Calculated properties

At the r2SCAN level, the 99Ru Mössbauer spectrum of TiRuRh2 in P4/mmm shows an isomer shift (IS) at the Ru site relative to Ru metal of -0.02 mm/s, a quadrupole coupling eQV_zz at the Ru site of -0.03 mm/s, a V_zz at the Ru nucleus of -0.43 ×10²¹ V/m² and an EFG asymmetry (Ru) of 0.00. According to r2SCAN, the Mössbauer signal from 99Ru nuclei in MnGaRuO6 in P4_2nm has an isomer shift (IS) at the Ru site relative to Ru metal of 0.06 mm/s, a quadrupole coupling eQV_zz at the Ru site of 0.33 mm/s, a V_zz at the Ru nucleus of 4.20 ×10²¹ V/m² and an EFG asymmetry (Ru) of 0.14. According to r2SCAN, the 99Ru Mössbauer spectrum of RhGeRuO6 in P42nm has an isomer shift (IS) at the Ru site relative to Ru metal of -0.13 mm/s, a quadrupole coupling eQV_zz at the Ru site of 1.42 mm/s, a V_zz at the Ru nucleus of 18.3 ×10²¹ V/m² and an EFG asymmetry (Ru) of 0.22. According to r2SCAN, the Mössbauer signal from 99Ru nuclei in VRuGe in P-3m1 has an isomer shift (IS) at the Ru site relative to Ru metal of -0.40 mm/s, a quadrupole coupling eQV_zz at the Ru site of 0.16 mm/s, a V_zz at the Ru nucleus of 2.02 ×10²¹ V/m² and an EFG asymmetry (Ru) of 0.00. According to r2SCAN, the Mössbauer signal from 99Ru nuclei in BaSrRuO4 in I4mm has an isomer shift (IS) at the Ru site relative to Ru metal of -0.32 mm/s, a quadrupole coupling eQV_zz at the Ru site of -0.32 mm/s, a V_zz at the Ru nucleus of -4.18 ×10²¹ V/m² and an EFG asymmetry (Ru) of 0.00. At the r2SCAN level, the Mössbauer signal from 99Ru nuclei in Sc3Ru3Ge2Si in P-62m shows an isomer shift (IS) at the Ru site relative to Ru metal of -0.34 mm/s, a quadrupole coupling eQV_zz at the Ru site of 0.53 mm/s, a V_zz at the Ru nucleus of 6.85 ×10²¹ V/m² and an EFG asymmetry (Ru) of 0.28. At the r2SCAN level, the 99Ru Mössbauer spectrum of YRuCuGe2 in I-4m2 shows an isomer shift (IS) at the Ru site relative to Ru metal of -0.46 mm/s, a quadrupole coupling eQV_zz at the Ru site of -0.40 mm/s, a V_zz at the Ru nucleus of -5.11 ×10²¹ V/m² and an EFG asymmetry (Ru) of 0.02. According to r2SCAN, the Mössbauer signal from 99Ru nuclei in Nb2CrRu in P4/mmm has an isomer shift (IS) at the Ru site relative to Ru metal of 0.05 mm/s, a quadrupole coupling eQV_zz at the Ru site of -0.14 mm/s, a V_zz at the Ru nucleus of -1.80 ×10²¹ V/m² and an EFG asymmetry (Ru) of 0.00. At the r2SCAN level, the 99Ru Mössbauer spectrum of YScRuRh in P4mm shows an isomer shift (IS) at the Ru site relative to Ru metal of -0.15 mm/s, a quadrupole coupling eQV_zz at the Ru site of 0.19 mm/s, a V_zz at the Ru nucleus of 2.41 ×10²¹ V/m² and an EFG asymmetry (Ru) of 0.00. According to r2SCAN, the Mössbauer signal from 99Ru nuclei in Ba4RuRe2O12 in R-3m has an isomer shift (IS) at the Ru site relative to Ru metal of -0.71 mm/s, a quadrupole coupling eQV_zz at the Ru site of -0.02 mm/s, a V_zz at the Ru nucleus of -0.22 ×10²¹ V/m² and an EFG asymmetry (Ru) of 0.00. At the r2SCAN level, the 99Ru Mössbauer spectrum of Ni2RuGa3 in P4/mmm shows an isomer shift (IS) at the Ru site relative to Ru metal of -0.59 mm/s, a quadrupole coupling eQV_zz at the Ru site of 0.21 mm/s, a V_zz at the Ru nucleus of 2.74 ×10²¹ V/m² and an EFG asymmetry (Ru) of 0.00. According to r2SCAN, the Mössbauer signal from 99Ru nuclei in Y4RuCu2In in R-3m has an isomer shift (IS) at the Ru site relative to Ru metal of 0.15 mm/s, a quadrupole coupling eQV_zz at the Ru site of 0.35 mm/s, a V_zz at the Ru nucleus of 4.54 ×10²¹ V/m² and an EFG asymmetry (Ru) of 0.00. According to r2SCAN, the Mössbauer signal from 99Ru nuclei in Sc4MgRuGa2 in R-3m has an isomer shift (IS) at the Ru site relative to Ru metal of 0.16 mm/s, a quadrupole coupling eQV_zz at the Ru site of 0.49 mm/s, a V_zz at the Ru nucleus of 6.37 ×10²¹ V/m² and an EFG asymmetry (Ru) of 0.00. At the r2SCAN level, the Mössbauer signal from 99Ru nuclei in LuRuGe in Pnma shows an isomer shift (IS) at the Ru site relative to Ru metal of -0.34 mm/s, a quadrupole coupling eQV_zz at the Ru site of 0.32 mm/s, a V_zz at the Ru nucleus of 4.14 ×10²¹ V/m² and an EFG asymmetry (Ru) of 0.52. According to r2SCAN, the Mössbauer signal from 99Ru nuclei in BaRu4Sn6 in I-42m has an isomer shift (IS) at the Ru site relative to Ru metal of -0.52 mm/s, a quadrupole coupling eQV_zz at the Ru site of 0.36 mm/s, a V_zz at the Ru nucleus of 4.69 ×10²¹ V/m² and an EFG asymmetry (Ru) of 0.58. According to r2SCAN, the 99Ru Mössbauer spectrum of Sc3Zr3RuTe2 in P-62m has an isomer shift (IS) at the Ru site relative to Ru metal of 0.25 mm/s, a quadrupole coupling eQV_zz at the Ru site of 0.40 mm/s, a V_zz at the Ru nucleus of 5.19 ×10²¹ V/m² and an EFG asymmetry (Ru) of 0.00. At the r2SCAN level, the Mössbauer signal from 99Ru nuclei in Y2RuZn16 in R3m shows an isomer shift (IS) at the Ru site relative to Ru metal of -0.56 mm/s, a quadrupole coupling eQV_zz at the Ru site of 0.11 mm/s, a V_zz at the Ru nucleus of 1.40 ×10²¹ V/m² and an EFG asymmetry (Ru) of 0.00. According to r2SCAN, the Mössbauer signal from 99Ru nuclei in K4Ru2OF10 in I4/mmm has an isomer shift (IS) at the Ru site relative to Ru metal of -0.29 mm/s, a quadrupole coupling eQV_zz at the Ru site of 0.73 mm/s, a V_zz at the Ru nucleus of 9.40 ×10²¹ V/m² and an EFG asymmetry (Ru) of 0.00. According to r2SCAN, the Mössbauer signal from 99Ru nuclei in Y4RuIr3 in P4/mmm has an isomer shift (IS) at the Ru site relative to Ru metal of -0.21 mm/s, a quadrupole coupling eQV_zz at the Ru site of 0.20 mm/s, a V_zz at the Ru nucleus of 2.61 ×10²¹ V/m² and an EFG asymmetry (Ru) of 0.00. At the r2SCAN level, the 99Ru Mössbauer spectrum of Ca3RuIn3Sn2 in P-62m shows an isomer shift (IS) at the Ru site relative to Ru metal of -0.48 mm/s, a quadrupole coupling eQV_zz at the Ru site of 0.07 mm/s, a V_zz at the Ru nucleus of 0.92 ×10²¹ V/m² and an EFG asymmetry (Ru) of 0.02. According to r2SCAN, the Mössbauer signal from 99Ru nuclei in La6CoRu2 in P2_1/c has an isomer shift (IS) at the Ru site relative to Ru metal of 0.09 mm/s, a quadrupole coupling eQV_zz at the Ru site of -0.70 mm/s, a V_zz at the Ru nucleus of -9.08 ×10²¹ V/m² and an EFG asymmetry (Ru) of 0.07. At the r2SCAN level, the Mössbauer signal from 99Ru nuclei in SrRuSn4 in I4/mcm shows an isomer shift (IS) at the Ru site relative to Ru metal of -0.62 mm/s, a quadrupole coupling eQV_zz at the Ru site of 0.03 mm/s, a V_zz at the Ru nucleus of 0.43 ×10²¹ V/m² and an EFG asymmetry (Ru) of 0.00. At the r2SCAN level, the Mössbauer signal from 99Ru nuclei in La2RuN3 in Immm shows an isomer shift (IS) at the Ru site relative to Ru metal of 0.01 mm/s, a quadrupole coupling eQV_zz at the Ru site of 1.23 mm/s, a V_zz at the Ru nucleus of 15.9 ×10²¹ V/m² and an EFG asymmetry (Ru) of 0.57. According to r2SCAN, the Mössbauer signal from 99Ru nuclei in VFe2Ru in F-43m has an isomer shift (IS) at the Ru site relative to Ru metal of 0.07 mm/s and a quadrupole coupling eQV_zz at the Ru site of 0.00 mm/s. At the r2SCAN level, the Mössbauer signal from 99Ru nuclei in Y3RuZn8 in R3m shows an isomer shift (IS) at the Ru site relative to Ru metal of -0.68 mm/s, a quadrupole coupling eQV_zz at the Ru site of -0.01 mm/s, a V_zz at the Ru nucleus of -0.101 ×10²¹ V/m² and an EFG asymmetry (Ru) of 0.00. At the r2SCAN level, the Mössbauer signal from 99Ru nuclei in Li4RuH6 in R-3c shows an isomer shift (IS) at the Ru site relative to Ru metal of -0.22 mm/s, a quadrupole coupling eQV_zz at the Ru site of 0.14 mm/s, a V_zz at the Ru nucleus of 1.76 ×10²¹ V/m² and an EFG asymmetry (Ru) of 0.00. At the r²SCAN+rVV10 level, the Mössbauer signal from 99Ru nuclei in RuBi4Cl2 in I4/m shows an isomer shift (IS) at the Ru site relative to Ru metal of -0.55 mm/s, a quadrupole coupling eQV_zz at the Ru site of -0.29 mm/s, a V_zz at the Ru nucleus of -3.72 ×10²¹ V/m² and an EFG asymmetry (Ru) of 0.00. According to r²SCAN+rVV10, the 99Ru Mössbauer spectrum of Cs4Ru2OCl10 in Pbca has an isomer shift (IS) at the Ru site relative to Ru metal of -0.36 mm/s, a quadrupole coupling eQV_zz at the Ru site of 0.78 mm/s, a V_zz at the Ru nucleus of 10.0 ×10²¹ V/m² and an EFG asymmetry (Ru) of 0.14. At the r2SCAN level, the Mössbauer signal from 99Ru nuclei in MgRu2Ga2 in P4/mbm shows an isomer shift (IS) at the Ru site relative to Ru metal of -0.62 mm/s, a quadrupole coupling eQV_zz at the Ru site of 0.16 mm/s, a V_zz at the Ru nucleus of 2.02 ×10²¹ V/m² and an EFG asymmetry (Ru) of 0.77. According to r2SCAN, the Mössbauer signal from 99Ru nuclei in Ba3InRuIrO9 in P6_3mc has an isomer shift (IS) at the Ru site relative to Ru metal of -0.03 mm/s, a quadrupole coupling eQV_zz at the Ru site of 0.21 mm/s, a V_zz at the Ru nucleus of 2.74 ×10²¹ V/m² and an EFG asymmetry (Ru) of 0.12. According to r2SCAN, the Mössbauer signal from 99Ru nuclei in VRuPt2 in P4/mmm has an isomer shift (IS) at the Ru site relative to Ru metal of -0.23 mm/s, a quadrupole coupling eQV_zz at the Ru site of -0.21 mm/s, a V_zz at the Ru nucleus of -2.77 ×10²¹ V/m² and an EFG asymmetry (Ru) of 0.00. At the r2SCAN level, the Mössbauer signal from 99Ru nuclei in URuGa5 in P4/mmm shows an isomer shift (IS) at the Ru site relative to Ru metal of -0.32 mm/s, a quadrupole coupling eQV_zz at the Ru site of -0.23 mm/s, a V_zz at the Ru nucleus of -2.92 ×10²¹ V/m² and an EFG asymmetry (Ru) of 0.00.